Calculated properties

Within r²SCAN on HSE06 geometries, S on O's site next to Si on Hf's site in monoclinic HfO2 (P21/c) (charge +1, spin 1/2, on the O site with 4 Hf at a mean 2.20 Å, about C1 symmetry, nucleus: O with 3 Hf at 2.04 to 2.14 Å, 5.04 Å from the atom with the most spin) (remark: this charge is never the stable one) is found to have an eQV_zz/h at the ¹⁷O nucleus of 0.54 MHz and a site spin magnetisation (Voronoi-cell integration) of 0.022 electrons. W replacing Hf complexed with La replacing Hf in ordered Hf0.5Zr0.5O2 (Pc, monoclinic) (polar orthorhombic phase, Hf and Zr in alternate (001) planes, charge -1, spin 1, about C1 symmetry, nucleus: O with 1 W at 2.07 Å, 1 Hf at 2.14 Å and 1 Zr at 2.15 Å, 2.07 Å from the atom with the most spin) was studied in r²SCAN on HSE06 geometries (remark: the sign means little, as η is near 1), where its eQV_zz/h at the ¹⁷O nucleus equals 2.58 MHz. Co replacing Zr in monoclinic ZrO2 (charge -2, spin 3/2, about C1 symmetry, nucleus: O with 3 Zr at 2.10 to 2.19 Å and 1 Co at 2.32 Å, 2.32 Å from the atom with the most spin) was studied in r²SCAN on HSE06 geometries, where its eQV_zz/h at the ¹⁷O nucleus equals -1.04 MHz and its site spin magnetisation (Voronoi-cell integration) equals 0.025 electrons.